First-principles data

| formula | space group | system | functional | remark | result |
|---|---|---|---|---|---|
| Pd$_2$AgSb | Fm$\bar{3}$m, No. 225 | - | PBEsol | - | density of states N(E) averaged over approximately E$_F$ ± 0.2 eV 0.425 states/eV per atom; mean magnitude of the group velocity on the Fermi surface 7.125 10⁵ m/s |
| Fe$_5$Pt$_4$Pd | P2/m, No. 10 | Cr substitutional on Fe (Cr$_{\mathrm{Fe}}$) (next to 4 Fe, 2 Pd and 6 Pt), 1 in 20 | HISS | doubtful: the cell isn't fully relaxed | density of states N(E) averaged over approximately E$_F$ ± 0.4 eV 0.209 states/eV per atom; spin polarization near E$_F$ -24.57 %; net spin magnetization integrated over the cell 75.08 μB; highest spin magnetic moment among all atomic sites 3.600 μB |
| Pt2Si | I4/mmm | Re substituting for Si, 1 in 8 | HSEsol | - | density of states N(E) averaged over approximately E$_F$ ± 0.4 eV 0.243 states/eV per atom; spin polarization near E$_F$ 5.57 %; net spin magnetization integrated over the cell 2.15 μB; highest spin magnetic moment among all atomic sites 1.608 μB |
| MnFeAl$_2$ | - | (110)-oriented slab, about 8 Å thick | PBEsol | - | vacuum work function 4.6 eV |